First-principles data

| Formula | System | Functional | Remark | IR intensity per cell with the field normal to the surface [km/mol] |
|---|---|---|---|---|
| Q³ α-cristobalite SiO2(101) surface (4.9 SiOH nm⁻²) | band of the Si-O stretch of OH bonded to Si (mixed with the bend of OH bonded to Si; motion of the slab's own bonds; the higher in wavenumber of 2 such; 2 modes per cell) at the reacting site before the step O-SiMe3* + AlMe2(OiPr) → O-AlMe(OiPr)* + SiMe4 (earlier: SiMe3(NMe2) binds at O-H and loses NMe2 as HNMe2), 1.6 nm² cell | rev-vdW-DF2 | not checked against measurements | 2.5 |
| a-InGaZnO4 with 6.9 surface OH sites per nm² | band of the Ga-O stretch of O bonded to Al, Ga and In (mixed with the Al-O stretch of O bonded to Al, Ga and In; skeletal bend at In bonded to five O; one mode per cell) at the reacting site after the step O-H* + AlMe3 → O-AlMe2* + CH4, 1.2 nm² cell | GGA-PBEsol | not checked against measurements; one small patch, and a learned potential made the glass; the product may have lower forms | 26 |
| Si(001)-2×1 surface without adsorbates | band of the antisymmetric deformation of SiH3 bonded to Ge (2 modes per cell) at the reacting site after the step SiH4(g) → SiH3* + H* (at neighbouring atoms of two dimers in one row (bare Si and bare Ge)), 2.4 nm² cell | GGA-PBEsol | not checked against measurements; the product may have lower forms | 0.7 |